Q: What does SG4 give for Ta3VN4 in P-6m2, hexagonal?
A: The c44 is 248.1 GPa, the polycrystalline Poisson's ratio ν (Hill average) is 0.213, the aggregate compressional wave velocity VP is 7.224 km s⁻¹, the shear sound speed (polycrystalline) is 4.364 km s⁻¹ and the Debye temperature ΘD from the average sound velocity is 663.8 K.

Q: What does mTASK give for Be2Zr in P6/mmm, hexagonal?
A: The D(E) averaged from about 0.2 eV below to about 0.2 eV above EF is 0.499 states/eV per atom and the ⟨vF⟩ is 5.224 10⁵ m/s.

Task: estimate the DFT (PBEsol) result for Fe2Ir9Ni in P4/mmm, tetragonal.
Answer: D(E) averaged from about 0.4 eV below to about 0.4 eV above EF 1.195 states/eV per atom

Task: estimate the MACE-MPA-0 (machine-learned potential) result for an Al-for-Sn substitution in Pd8AuSn2 in P-1, triclinic (1 in 6).
Answer: energy of substitution -0.65 eV

Task: estimate the HSE06 hybrid DFT result for W2Pd in P4/nmm, tetragonal.
Answer: theoretical band gap 0.00 eV

Task: estimate the BLYP result for Ba2YO3F in P4/nmm, tetragonal.
Answer: bulk modulus B0 75 GPa

Task: estimate the DFT (PBEsol) result for a neutral Sr interstitial in SrPd2In in R-3m (32-atom cell).
Answer: D(E) averaged from about 0.4 eV below to about 0.4 eV above EF 0.474 states/eV per atom

Task: estimate the r2SCAN meta-GGA result for a Cl-for-Br substitution (next to 2 K, 3 Rb and 1 Tl) in Rb2KTlBr4 in P2/m, monoclinic (1 in 16).
Answer: lattice parameter a 8.277 angstrom, unit-cell edge length b 4.786 angstrom, unit-cell edge length c 8.303 angstrom, average distance from the impurity site to the 6 nearest atoms 3.316 angstrom and change in average atomic volume -0.763 %

Task: estimate the DFT (PBEsol) result for neutral antisite Cs on the Ag sublattice in Cs2AgAs in Cmcm, orthorhombic (32-atom cell).
Answer: theoretical maximum bandgap in the neighbourhood of the Fermi energy 0.604 eV and theoretical highest occupied to lowest unoccupied eigenvalue gap 0.604 eV

Q: What does r2SCAN meta-GGA give for the (11-20) surface of CaRhSb2 in R3m (6.4 Å film)?
A: The D(E) averaged from about 0.2 eV below to about 0.2 eV above EF is 0.484 states/eV per atom.

Task: estimate the WC result for a neutral C interstitial in Ni2Cu3Al3 in P-62m, hexagonal (24-atom cell, from the pure elements) (remark: doubtful: it includes the strain energy of another functional's geometry).
Answer: defect formation enthalpy ΔHf 2.33 eV

Q: What does HSEsol give for Sc2AuAg3 in P4mm, tetragonal?
A: The D(E) averaged from about 0.4 eV below to about 0.4 eV above EF is 0.287 states/eV per atom.

Q: What does r2SCAN+rVV10 give for the ZrCoC (10-10) surface in P-62m, hexagonal (15.4 Å film)?
A: The magnetization M is 0.36 μ_B/atom.

Task: estimate the DFT (PBEsol) result for BeZnTe2 in Cm, monoclinic (remark: doubtful).
Answer: conduction-band effective mass 0.55 mₑ

Q: What does HSE12 give for a Hg-for-Ga substitution in L12 Fe3Ga (25% Hg)?
A: The M_tot per cell is 35.88 μB and the maximum site-projected spin moment is 3.213 μB.

Q: What does HSE06 hybrid DFT give for neutral antisite Al on the Ga sublattice in GaAlS3 in Pnma, orthorhombic (40-atom cell)?
A: The theoretical maximum bandgap in the neighbourhood of the Fermi energy is 3.827 eV and the theoretical highest occupied to lowest unoccupied eigenvalue gap is 3.827 eV.